Crystal & Symmetry & Case & Method & Remark & Result \\
\hline
Hf2MnRh & #225 & (110) surface plane, 9.0 Å thick & EV93 & - & workfunction 3.7 eV \\
CaPd2Sc2 & #127 & (100) surface plane, 11.7 Å thick & optPBE-vdW & - & calculated energy gap 0.0 eV \\
In3Sc12Ti & #123 & In-site Al (AlIn) (site 1 of 2), substituted fraction x = 1/6 & DFT (r2SCAN) & - & lattice constant a 4.485 angstrom; cell parameter along the c axis 18.18 angstrom; average distance from the impurity site to the 12 nearest atoms 3.143 angstrom; atomic volume change ΔΩ/Ω_0 -0.840 % \\
Zr4S2Se5Te & P3m1 & Sb substituting for Te, 1 in 4 & rVV10 & - & near-Fermi-level density of states (DOS, window half-width ≈ 0.4 eV) 0.238 states/eV per atom \\
GeSi7Sn6 & #44 & Sn-site Mg (MgSn) (site 6 of 6), substituted fraction x = 1/12 & hybrid DFT (HSE06) & doubtful: it includes the strain energy of another functional's geometry & substitutional energy 1.7 eV \\
Al4NP3 & #160 & - & DFT-PBEsol & - & aggregate shear-wave velocity V_S 4.194 km s⁻¹; Debye temperature derived from elastic moduli 534.7 K \\
AlMn2Zn & #123 & - & RPA@PBEsol & doubtful: it includes the strain energy of another functional's geometry & mixing enthalpy with respect to Pm-3m MnAl and Pm-3m MnZn 33.81 meV per atom \\
CrFeSb4 & #10 & (110) surface plane, 5.5 Å thick & DFT (r2SCAN) & - & mean distance to the closest neighbouring atom 2.448 angstrom; film thickness measured between the outermost atomic centers 3.594 angstrom; minimum nearest-neighbour distance 1.968 angstrom \\
GeSSe7Sn3 & #156 & Se-site As (AsSe) (site 6 of 7), substituted fraction x = 1/21 & r2SCAN+rVV10 & doubtful: it includes the strain energy of another functional's geometry & substitutional energy 1.8 eV \\
Cu3Nb2O8 & #2 & (010) surface plane, 14.4 Å thick & DFT-PBEsol & not the ground state; doubtful & surface energy per unit area 2.1 J m-2 \\
Ba2CsNb3O10 & #123 & neutral O vacancy defect (VO) (site 4 of 4), 32-atom host supercell & SOGGA11 & doubtful: the moment doesn't fit the electron count, so bands are partly filled on this k-mesh & net spin magnetization integrated over the cell 1.362 μB; maximum spin magnetic moment on a single atom 0.298 μB \\
β-SiZr & - & Si-site In (InSi), substituted fraction x = 1/12 & AM05 & doubtful: it includes the strain energy of another functional's geometry & substitutional energy 2.0 eV \\